Calculations on an O atom (bonded to 2 Ga and 1 Zn; 3.70 Å from the defect) at interstitial H (charge -1; as a hydroxyl; nearest metals Ga at 2.5 Å, In at 2.6 Å, Zn at 2.8 Å, In at 3.0 Å and In at 3.1 Å) in reduced-density amorphous InGaZnO4 (ρ = 5.24 g cm⁻³) with r²SCAN (remark: such values missed their lab check; a learned potential made the glass; metals trap two of the electrons, and in HSE06 such forms are almost never as stable as charge +1) yield a C_Q(¹⁷O) of 5.08 MHz and an asymmetry ηQ of the quadrupole coupling tensor of 0.65.

Calculations on the gas-phase reaction HfCl3(NEtMe) → HfCl3(NHMe) + C2H4 with PBE0-D3(BJ) (remark: not checked against measurements) yield a ΔH_rxn at 298 K of 99.6 kJ mol⁻¹ and a molar reaction entropy Δ_rS_m at 298 K and 1 bar of 166 J/(mol K).

Calculations on an O vacancy near the interface between monoclinic HfO2(001) and amorphous SiO2, HfO2 on top (6.0 Å into the amorphous SiO2 from interface 1, total charge 0, reaction: Si-Si + H2 → Si-H + H-Si) with HSE06 + transition-state theory with a kT/h prefactor (remark: one path at one site in one model; an end point may not be fully relaxed; not checked against measurements) yield a zero-point-corrected log10 of the reverse reaction rate in s⁻¹ at 125 °C of -17.4 and a zero-point-corrected log10 of the reverse reaction rate in s⁻¹ at 400 °C of -4.8.

With r2SCAN+rVV10, we obtain for polar orthorhombic (Pca21) ZrO2 with Y on 6.25% of the cation sites and compensating vacancies on 1.56% of the O sites ((111) film at -2% biaxial strain, one quasi-random Zr30Y2O63 cell, lowest unconstrained path found for polarization reversal in 32 formula units) (remark: not checked against measurements) a switching barrier Eb of 23.6 meV per formula unit.

With PBEsol at r2SCAN's lattice, we obtain for a N_P center in GaP (Td configuration in charge state 0) a mean bond length d_N–Ga from the defect N to its 4 nearest Ga atoms (64-atom host supercell, 1×1×1 k-mesh) of 2.062 Å.

Calculations on the aqueous cleavage of the Si-N bond of Si(NH2)2(OH)-NHSiH3 (a cluster model of silicon nitride) by H2O2 (keeping its O-O bond) (3 further explicit waters, etchant at 1 mol/L, associative path) with LC-ωPBE-D3(BJ)/SMD//B3LYP-D4 (remark: this method missed its lab check; in ωB97M-V/SMD it lies below a neighboring minimum, so is no barrier from that side) yield a relative Gibbs energy of TS2 (hydrogen transfer, 25 °C, separated reactants as zero) of 18.4 kJ mol⁻¹.

Calculations on MoCl5 adsorbed on a full inhibitor layer of diethyl sulfide (bound by Et2S → C2H5S* + C2H5*; 2.6 per nm²), less one molecule per cell, on clean Mo(110) (simulation cell cross-section 1.54 nm²) with transition-state theory on rev-vdW-DF2//r2SCAN+rVV10 (remark: not checked against measurements; the reference layer relaxed to a lower form; with estimated vibrations) yield an Arrhenius activation energy of molecular desorption at 400 °C of 5.94 eV, a decadic logarithm of the molecular desorption rate constant in s⁻¹ at 250 °C of -39.2, a decadic logarithm of the molecular desorption rate constant in s⁻¹ at 400 °C of -26.4 and a decadic logarithm of the molecular desorption rate constant in s⁻¹ at 550 °C of -18.3.

With r²SCAN, we obtain for an unsupported Ø 0.43 nm nanowire with [110] axial orientation, made of TaAs [I41md, no. 109] (4 atoms/cell, cell formula Ta2As2, 300 K, I ∥ wire axis) (remark: not checked against measurements; magnetic here, unlike the bulk, perhaps spuriously) a ballistic electrical conductance for a chemical potential shift of -0.2 eV of 1.50 G₀, a ballistic electrical conductance for a chemical potential shift of -0.1 eV of 1.50 G₀, a ballistic electrical conductance for a chemical potential shift of +0.1 eV of 1.86 G₀ and a ballistic electrical conductance for a chemical potential shift of +0.2 eV of 2.00 G₀.

Calculations on a freestanding ZrO2 membrane with (100) faces and 6 cation layers, derived from the polar oIII polymorph (Pca2_1) (polar axis c, 1×2 cell, bare, doped with 1 Ge for Zr per 51 Å² cell, dopants in the outermost cation layer) with r2SCAN+rVV10 (remark: this method missed its lab check; includes the doped film's leaving its phase with the dopants in the middle) yield a segregation energy from the film's middle (negative if favorable) of -0.175 eV per Ge.

With a collision-limit estimate on r2SCAN-D4//PBE0-D3(BJ), we obtain for the gas-phase reaction BiH2Ph → BiH2 + Ph (remark: not checked against measurements) an upper bound on log10(k∞/s⁻¹) at 200 °C of -6.2, an upper bound on log10(k∞/s⁻¹) at 300 °C of -2.1 and an upper bound on log10(k∞/s⁻¹) at 400 °C of 0.9.

With HSE, we obtain for Zn on W's site in free-standing monolayer 2H-WS2 (remark: the spin is unsure; may be a broken-symmetry spin state; such sites, shapes and spins missed their lab check) a total magnetic moment (spin only) in charge state 0 of 0.0 μB and a total magnetic moment (spin only) in charge state -2 of 0.0 μB.

Calculations on a substrate-free ultrathin film of anatase-type TiO2 (parent space group I41/amd, (112) orientation, 4 cation layers) (clean surface) with LDA on r2SCAN+rVV10 geometries (remark: not checked against measurements) yield a surface energy γ (mean of both faces) of 1.08 J/m² and an absolute vacuum-level difference between the two surfaces of 0.00 eV.

With LAK with a full core hole on r2SCAN geometries, we obtain for an O atom (neighbours Ga at 1.82 Å (which has 4 O), Ga at 1.87 Å (5 O), Zn at 2.01 Å (5 O); 3.31 Å from the defect) at an O vacancy (charge +2; the missing O was bonded to 1 In, 1 Ga and 1 Zn; nearest metals In at 2.4 Å, Zn at 2.4 Å, Ga at 3.2 Å, Ga at 3.3 Å and In at 3.4 Å) in amorphous In-Ga-Zn-O (In:Ga:Zn = 1:3:2) (spectrum broadened by 1 eV, photon energies calibrated using the experimental ZnO peak) (remark: not checked against measurements; a learned potential made the glass; includes a lasting rearrangement of the glass) a cross section at the 1st of 3 maxima in the O K-edge NEXAFS spectrum of 0.96 Mb, an O K-edge XANES peak height (absolute cross section, 2nd of 3 peaks) of 0.89 Mb and an O K-edge XANES peak cross-section (peak 3 of 3) of 0.79 Mb.

With r2SCAN+rVV10, we obtain for a vacuum-separated HfO2 (100) slab containing 8 cation planes and constructed from the tetragonal structure (space group P42/nmc) (indices for (a, b, c) = (3.6, 3.6, 5.2) Å, 1 HCl(ads) per 37 Å² on each side) (remark: not checked against measurements) a surface energy γ (mean of both faces, relative to the crystal and free HCl at 0 K) of 0.75 J/m², a formation energy relative to monoclinic P21/c bulk and gas-phase HCl at 0 K of 342.1 meV per cation and a total energy of the corresponding bulk phase relative to the bulk m-phase (P21/c) of 127.8 meV per cation.

With RPBE, we obtain for O at the Σ5 (310)[001] symmetric tilt grain boundary in fcc Ir (one solute atom per 0.94 nm²) (remark: only its sign in r2SCAN was checked against measurements) a Rice-Wang change in work of separation per solute atom, solute at its most stable site on either fracture surface (negative if embrittling) of -2.90 eV.

With ωB97X-D3(BJ), we obtain for gaseous AlHCl2⁻ (doublet, anion of: dichlorohydridoaluminium) an ω_harm (mode 1 of 6, numbered by increasing wavenumber) of 139 cm-1, an ω_harm (mode 2 of 6, numbered by increasing wavenumber) of 396 cm-1, an ω_harm (mode 3 of 6, numbered by increasing wavenumber) of 426 cm-1, an ω_harm (mode 4 of 6, numbered by increasing wavenumber) of 562 cm-1, an ω_harm (mode 5 of 6, numbered by increasing wavenumber) of 595 cm-1 and an ω_harm (mode 6 of 6, numbered by increasing wavenumber) of 1749 cm-1.

Calculations on the band of the bend of OH bonded to Si (mixed with the Si-O stretch of OH bonded to Si; umbrella of SiH3 bonded to O; the 2nd highest in wavenumber of 3 such; one mode per cell) at the reacting site after the step O-H* + SiH3(NiPr2) → O-SiH3* + HNiPr2 on amorphous SiO2 slab bearing 4.1 OH per square nanometer of surface (supercell cross-section 1.5 nm²) with GGA-PBEsol (remark: not checked against measurements; one small patch, and a learned potential made the glass; the product may have lower forms; rough, from few k-points) yield an IR intensity per cell summed over both in-plane directions of 75 km/mol.

With LAK on r2SCAN geometries, we obtain for an H atom (neighbours In at 1.87 Å (which has 5 O), In at 2.11 Å (5 O); nearest O at 2.40 and 2.50 Å) at an O vacancy holding one H (charge 0; as H on metal; the missing O was bonded to 4 In; nearest metals In at 2.0 Å, In at 2.2 Å, In at 2.2 Å, In at 2.7 Å and Zn at 3.6 Å) in a-In-Zn-O (cation ratio In:Zn = 2:1) (remark: a learned potential made the glass; it may ionize in a larger cell; this form is never the stable one in HSE06) a s-channel spin population in the atom's projector augmented-wave sphere of 0.006 electrons.

With ωB97M-V/SMD//B3LYP-D4 with no outer waters, we obtain for the aqueous conversion of [MoO2(H3SiO4)2(OH)]⁻ (trigonal bipyramidal, singlet, ligand bound by 2 O, protonated at O ×6) to [MoO2(H2SiO4)(H3SiO4)]⁻ (trigonal bipyramidal, singlet, ligand bound by 3 O, protonated at O ×5) (balanced by liquid water; ligand, in any protonation state: silicate) (remark: not checked against measurements) a standard-state Gibbs free energy change (25 °C) of -3.7 kJ mol⁻¹.

With HSE06 on r2SCAN+rVV10 geometries, we obtain for an AbC AbC-stacked parallel PtSe2-on-HfS2 heterobilayer (stacking sequence read from the bottom up, capital letters denote anions, lattice-matched by strain) (remark: not checked against measurements) a Γ-point valence band edge referenced to the upper vacuum level of -6.025 eV, a proportion of the valence-band-edge state localised in layer 1 from the bottom of 0.00 %, a proportion of the valence-band-edge state localised in layer 2 from the bottom of 100 %, a M-valley conduction band edge Ec relative to the vacuum level on the upper side of -4.972 eV, a share of the CBM partial charge density in layer 1 from the bottom of 100 % and a share of the CBM partial charge density in layer 2 from the bottom of 0.00 %.

With r²SCAN, we obtain for an O atom (bonded to 4 In; 3.00 Å from the defect) at interstitial H (charge -1; as a hydroxyl; nearest metals In at 2.4 Å, In at 2.5 Å, In at 2.6 Å, In at 2.9 Å and In at 3.1 Å) in amorphous In-Ga-Zn-O (In:Ga:Zn = 10:1:1) (remark: not checked against measurements; a learned potential made the glass; it may ionize in a larger cell; metals trap two of the electrons, and in HSE06 such forms are almost never as stable as charge +1; without the cell's charged background, about 0.2 eV higher per unit of positive charge; with the core hole its sign may differ) a ΔEB(O 1s, initial state) with respect to the pristine-film O average of 0.15 eV and an initial-state O 1s core-level binding energy shift relative to the same atom in the defect-free structure of 0.19 eV.

With r2SCAN + a Boltzmann size-effect model, we obtain for cubic YSn3 ((001) surface orientation, [100] transport direction, no grain boundaries, purely diffuse surface scattering) (remark: not checked against measurements; its bulk resistivity comes from a calculation that missed its lab check; the phonons aren't converged) a resistivity at 295 K for a film thickness of 5 nm of 38.1 micro-ohm cm, a resistivity at 295 K for a film thickness of 10 nm of 32.8 micro-ohm cm and a resistivity at 295 K for a film thickness of 20 nm of 30.3 micro-ohm cm.

With GGA-PBEsol, we obtain for W_Au at the 60° 1/2⟨110⟩ dislocation in Au [Fm-3m, no. 225] (b = 1/2⟨110⟩, line direction ⟨110⟩, slip plane (111), defect spacing of 8.7 Å along the line) (remark: the same calculation in r2SCAN missed its lab check in other metals; only the best place tried, as it's hardly bound or is repelled) a defect–dislocation interaction energy, with attraction counted as positive of -0.02 eV.

With harmonic transition-state theory on RPBE//rev-vdW-DF2, we obtain for the elementary step *HI → *H + *I on Cu(111) (remark: the path may rise further; only an estimate, as no saddle converged) a lg(k_rev/s⁻¹) at 300 °C, site-normalised, unit coverages of 1.3 and a log10 of the reactive sticking probability at 300 °C of -3.3.

Calculations on LaPdIn2 [Cmcm, no. 63] (r²SCAN meta-GGA geometry, axes labelled b, c, a from longest to shortest) with HSE06 + Boltzmann transport with a constant mean free path (remark: not checked against measurements) yield a relative resistivity change in a transverse magnetic field (orbital effect, averaged over three axes, B times mean free path of 100 T nm) of 1.7 %, a relative resistivity change in a transverse magnetic field (orbital effect, averaged over three axes, B times mean free path of 1000 T nm) of 39 %, a three-axis-averaged longitudinal orbital magnetoresistance at Bλ = 100 T·nm of 0.81 % and a three-axis-averaged longitudinal orbital magnetoresistance at Bλ = 1000 T·nm of 18 %.

With r²SCAN, we obtain for H interstitial at the Si-core 90° basal Shockley partial dislocation in SiC [P63mc, no. 186] (4H polytype, Burgers vector 1/3⟨1-100⟩, line along ⟨11-20⟩, glide plane (0001), core structure: glide set, with the single-period reconstruction, one defect per 12.3 Å of line) a nearest-neighbor distance of H in bulk, q = +1 of 1.11 Å and a q_Löwdin(H), bulk, defect charge +1 of 0.27 e.

Calculations on the reaction Al(CH3)* + H* → Al* + CH4* on Al-terminated γ-TiAl(110) with r2SCAN+rVV10//rev-vdW-DF2 (remark: this method puts whole depositions too far uphill; the slab's lower magnetic state isn't used) yield a reaction energy with each species adsorbed separately of 1.15 eV.

With CCSD(T)//ωB97X-D3(BJ), we obtain for the ligand redistribution Pt(CH2CHCH2)2(g) + Al(CH3)3(g) → Pt(CH2CHCH2)(CH3)(g) + Al(CH2CHCH2)(CH3)2(g) (remark: not checked against measurements) a ΔrH(298 K) of 121.7 kJ mol⁻¹.

With ωB97M-V//ωB97X-D3(BJ), we obtain for the gas-phase dissociative electron attachment e⁻ + HiPr-amd → iPr-amd⁻ + H (parent molecule: N,N'-diisopropylacetamidine) (remark: not checked against measurements) a thermochemical onset at 0 K of 2.17 eV.

Calculations on the reaction O-H* + Si(nBu)(OH)3 → O-Si(nBu)(OH)2* + H2O (Si(nBu)(OH)3 = butyltrihydroxysilane) on amorphous Al2O3 with 7.2 OH per nm² (1.11 nm² cell, gas at 10 Pa) with transition-state theory on r2SCAN+rVV10 (remark: this method missed its lab check on sticking probabilities; a lower path may exist; one patch of a glass that a learned potential made; the saddle covers only part of the step; the slab has a lower form; with estimated vibrations) yield a log10 of the net rate per site in s⁻¹ at 150 °C, for this reaction in the absence of competing ones of -0.9, a log10 of the net rate per site in s⁻¹ at 250 °C, for this reaction in the absence of competing ones of 1.6, a log10 of the net rate per site in s⁻¹ at 350 °C, for this reaction in the absence of competing ones of 2.2 and a log10 of the net rate per site in s⁻¹ at 450 °C, for this reaction in the absence of competing ones of 1.3.

Calculations on CH3NCH2 adsorbed on the Si/Ti-terminated Ti5Si3(0001) surface with detailed balance with unit sticking on rev-vdW-DF2 (remark: this method missed its lab check on binding energies; the program warned about an electronic state) yield a log10 of the desorption rate constant in s⁻¹ at 200 °C of -12.1, a log10 of the desorption rate constant in s⁻¹ at 300 °C of -6.9 and a log10 of the desorption rate constant in s⁻¹ at 400 °C of -3.2.

Calculations on the gas-phase reaction SiBrCl3 → SiCl3 + Br with ωB97M-V//PBE0-D3(BJ) yield a ΔrH(298 K) of 379.0 kJ mol⁻¹.